When a 5-atom tantalum nucleus on the clean TiN(100) surface (lowest-energy structure found, unreacted with the surface) is calculated with r²SCAN+rVV10 (remark: this method missed its lab check), the −E_form per atom of the adsorbed cluster, relative to isolated adatoms (positive = stable) is 2.17 eV, the energy per metal atom referenced to the bulk phase of the metal is 1.95 eV, the binding energy per atom relative to free atoms (positive = bound) is 6.35 eV and the reaction energy for dissociation into adsorbed fragments of 3 and 2 atoms is 3.61 eV.
When an O atom (bonded to 3 In and 1 Ga; to 2 In and 1 Ga without the defect; 2.85 Å from the defect) at an O vacancy (charge 0; the missing O was bonded to 3 In and 1 Ga; nearest metals In at 2.1 Å, In at 2.1 Å, Ga at 2.2 Å, In at 2.4 Å and In at 2.6 Å) in amorphous 3:1:1 indium-gallium-zinc oxide is calculated with HSE06 on r²SCAN geometries (remark: such values missed their lab check; a learned potential made the glass; it may ionize in a larger cell), the ¹⁷O quadrupole coupling C_Q (eQV_zz/h) is 2.03 MHz.
We ran r²SCAN+rVV10 on polar orthorhombic (Pca21) HfO2 with Y on 3.12% of the cation sites and Nb on 3.12% of the cation sites (0 GPa, one Hf30YNbO64 quasirandom supercell, spatially uniform +P to −P switching, tetragonal pathway) (remark: this method missed its lab check; real films switch at far lower fields) and found that its intrinsic coercive field for forward switching, from the steepest slope of the energy path is 17.5 MV/cm and its Ec (intrinsic, max. path slope, backward) is 17.4 MV/cm.
We ran ωB97M-V//r²SCAN+rVV10 on the reaction N-H* + W(NtBu)2(NMe2)2 → N-W(NtBu)2(NMe2)* + HNMe2 (first ligand exchange) on β-Si3N4(0001) with mixed NH2 (6.0 per nm²) and NH (6.0 per nm²) termination (periodic surface cell, 1.50 nm²) (remark: r2SCAN+rVV10 missed its lab check on barriers) and found that its activation energy from the adsorbed state is 1.00 eV, its ΔE‡ measured from the infinitely separated reactants is 0.10 eV, its Eb,rev referenced to the adsorbed products is 0.84 eV and its overall energy barrier including desorption (largest rise from any state to a later one) is 1.00 eV.
When the gas-phase reaction TiI3 → TiI2 + I is calculated with r²SCAN-D4//PBE0-D3(BJ) (remark: not checked against measurements), the reaction enthalpy at 298 K is 298.9 kJ/mol.
When the gas-phase insertion TiBr4 + SiF2 → Ti(SiBrF2)Br3 is calculated with ωB97X-D3(BJ), the q(Ti) (Hirshfeld, product) is 0.28 e and the q(Si) (Hirshfeld, product) is 0.32 e.
When a free-standing (111) film of 3 cation layers cut from monoclinic (P21/c) HfO2 (with 4 H2O taken up on each face per 49 Å² cell) is calculated with LDA on r²SCAN+rVV10 geometries (remark: not checked against measurements), the E_rel w.r.t. monoclinic P21/c bulk and H2O(g) at 0 K is -271.0 meV per cation.
When L12 ZrIr3 [No. 221] (orientation-averaged, single crystal, diffuse surface scattering (p = 0)) is calculated with RPBE + a Boltzmann size-effect model (remark: not checked against measurements; its bulk resistivity comes from a calculation that missed its lab check), the ρ_film (5 nm, 295 K) is 19.6 uOhm cm, the ρ_film (10 nm, 295 K) is 15.5 uOhm cm, the ρ_film (20 nm, 295 K) is 13.2 uOhm cm and the ρ_film (50 nm, 295 K) is 11.9 uOhm cm.
We ran DFT (PBEsol) on the band of the antisymmetric Si-H stretch of SiH2 bonded to Cl and Si (one mode per cell) at the reacting site after the step SiH2Cl2(g) → SiH2Cl* + Cl* (at two bonded surface atoms (bare Si and bare Si)) on Si(110) slab with H atoms on the remaining surface sites (supercell cross-section 1.3 nm²) (remark: the product may have lower forms) and found that its mean internuclear distance r of the bonds taking part in the stretch is 1.497 Å.
When an O dangling bond with three Hf back bonds close to the interface of amorphous HfO2 on monolayer WS2 (1.4 Å into the amorphous HfO2 from interface 2, total charge 0, reaction: O-H + H′2 → O-H′ + HH′) is calculated with HISS (remark: one path at one site in one model; not checked against measurements), the forward reaction barrier is 1.12 eV, the energy of the transition state relative to the final state is 1.12 eV and the reaction energy is 0.00 eV.
When the loss of iodine from SiIOCH(CH2N(CH3)2)(CH3)* to form SiOCH(CH2N(CH3)2)(CH3)* and I* on the Si-terminated (111) facet of NiSi2 is calculated with rev-vdW-DF2 (remark: close to its periodic image, so may depend on the cell's size), the Si-I bond length in the transition state (breaking bond) is 2.80 Å, the magnitude of the imaginary frequency at the transition state in the rigid-slab approximation is 22 cm-1, the net charge on the adsorbate at the saddle point (Bader partitioning) is -0.17 e and the ZPE correction to Ea,fwd is -0.02 eV.
When H⁺ fragment ion production via e⁻ + VH3 → VH2 + H⁺ + 2e⁻ in the gas phase is calculated with ωB97M-V//ωB97X-D3(BJ) (remark: not checked against measurements), the thermochemical reaction threshold ΔE(0 K) is 15.65 eV.